trigonal Al<sub>4</sub>Fe<sub>7</sub>Ga in P-3m1; mBEEF; DOS near E<sub>F</sub> (about ±0.4 eV) 0.614 states/eV per atom; near-E<sub>F</sub> spin polarization -34.70 %; maximum local spin moment 2.458 μB
hexagonal Ge<sub>3</sub>Sc<sub>5</sub> in P6<sub>3</sub>/mcm; r²SCAN; DOS near E<sub>F</sub> (about ±0.4 eV) 0.572 states/eV per atom
cubic Laves phase Cr<sub>2</sub>Zr; r²SCAN (remark: doubtful: the average over energy may be far from the value at the Fermi level itself, and can even change the other way); DOS near E<sub>F</sub> (about ±0.4 eV) 0.806 states/eV per atom
trigonal C<sub>3</sub>Hf<sub>5</sub>N<sub>3</sub>Zr in P3m1, neutral hydrogen interstitial (H<sub>i</sub>), cell size N<sub>atoms</sub> = 36; GGA-PBEsol; DOS near E<sub>F</sub> (about ±0.4 eV) 0.214 states/eV per atom
monoclinic Al<sub>8</sub>CuRh<sub>2</sub> in C2/m, neutral copper-on-rhodium antisite (Cu<sub>Rh</sub>), cell size N<sub>atoms</sub> = 33; optB86b-vdW; DOS near E<sub>F</sub> (about ±0.4 eV) 0.280 states/eV per atom
orthorhombic HfSeTe<sub>3</sub> in Ama2; r2SCAN+SOC; DOS near E<sub>F</sub> (about ±0.4 eV) 0.183 states/eV per atom; mixing enthalpy with respect to P4/mcc HfTe<sub>4</sub> and P4/mcc HfSe<sub>4</sub> 2.670 meV atom⁻¹
tetragonal BaGa<sub>2</sub>In<sub>6</sub> in P4/mmm; rev-vdW-DF2 (remark: doubtful); DOS near E<sub>F</sub> (about ±0.4 eV) 0.460 states/eV per atom
In5Te2SeS2 in C2/m, neutral S interstitial, 30-atom cell; r2SCAN+SOC; DOS near E<sub>F</sub> (about ±0.4 eV) 0.318 states/eV per atom
trigonal CuMg<sub>6</sub>Pd<sub>2</sub> in P-3m1; r2SCAN+rVV10; DOS near E<sub>F</sub> (about ±0.4 eV) 0.317 states/eV per atom
Ni2In3 in P-3m1; optB88-vdW+U+SOC; DOS near E<sub>F</sub> (about ±0.4 eV) 0.346 states/eV per atom
rhombohedral Co<sub>4</sub>NiSi<sub>9</sub>W in R3m, neutral silicon vacancy (V<sub>Si</sub>) (site 2 of 9), cell size N<sub>atoms</sub> = 45; optB88-vdW; DOS near E<sub>F</sub> (about ±0.4 eV) 0.354 states/eV per atom
rhombohedral Ba<sub>3</sub>Cu<sub>3</sub>Si<sub>2</sub> in R-3m, neutral silicon vacancy (V<sub>Si</sub>), cell size N<sub>atoms</sub> = 32; vdW-DF-cx; DOS near E<sub>F</sub> (about ±0.4 eV) 0.499 states/eV per atom
Ti2TaNbC4 in Pmm2; r2SCAN+SOC; DOS near E<sub>F</sub> (about ±0.4 eV) 0.295 states/eV per atom
cubic AgAuMgZr in F-43m, substitutional tantalum impurity at the zirconium site (Ta<sub>Zr</sub>), 1 in every 8 substituted; LDA; DOS near E<sub>F</sub> (about ±0.4 eV) 0.463 states/eV per atom
monoclinic Al<sub>6</sub>Cu<sub>2</sub>IrPt in Cm; HSE; DOS near E<sub>F</sub> (about ±0.4 eV) 0.168 states/eV per atom
trigonal GeHgTe in P3m1; r²SCAN; DOS near E<sub>F</sub> (about ±0.4 eV) 0.133 states/eV per atom